First-principles data

When a two-dimensional (2D) nanosheet of 10H-lead iodide (3-layer) is calculated with PBE+D3(BJ), the cleavage energy is 0.2 J/m2.
When a two-dimensional (2D) nanosheet of 3R-tungsten disulfide (R3m, No. 160) (2-layer) is calculated with DFT (LDA), the cleavage energy is 0.3 J/m2.
When a two-dimensional (2D) nanosheet of MoZrS$_{4}$ (Pmmn, No. 59) (2-layer) is calculated with PBE+D3(BJ), the cleavage energy is 0.5 J/m2.
We ran PBE+D3(BJ) on a two-dimensional (2D) nanosheet of WSSe (Cm, No. 8) (2-layer) and found that its cleavage energy is 0.6 J/m2.